DFT results

PBE0-D3(BJ)//ωB97X-D3(BJ) predicts that the gas-phase ligand exchange Ir(CH2CHCHCH2)Cp + Al(CH3)3 → Ir(CH2CHCHCH2)(CH3) + Al(CH3)2Cp (remark: not checked against measurements) has a relative enthalpy ΔH of the singlet TS in step 2 of 2 at 298 K (separated reactants as zero) of 72.1 kJ/mol. HISS predicts that interstitial C near the interfaces of SiO₂ on 4H-SiC(0001) and (000-1) (2.1 Å into the amorphous SiO2 from interface 1, the Si face, (0001), of 4H-SiC against SiO2, bonded to 1 O at charge +2, bonded to 1 H + 1 O + 1 Si at charge -1) (remark: one site in one model; a metastable level in HSE06; its rebonding leaves an atom further out short of a bond; the defect moves or rebonds away from this site; its depth differs with its charge; the same calculation in HSE06 missed its lab check) has a +2/+1 CTL referenced to the 4H-SiC VBM of 1.83 eV.